Zr2NiSi2 (space group C2/m) by DFT-LDA -> calculated band gap 0.0 eV